| compound | symmetry | theory | remark | magnetic moment [Bohr magnetons per atom] |
|---|---|---|---|---|
| distrontium stannate | No. 138 | r²SCAN | - | 0.00 |
| Y$_{2}$Cu$_{2}$O$_{5}$ | No. 59 | r2SCAN+U | - | 0.00 |
| Be$_{2}$AlPN$_{4}$ | No. 31 | HSE | - | 0.00 |
| Cs$_{3}$Ag | No. 189 | r²SCAN | the magnetic order is undecided | 0.08 |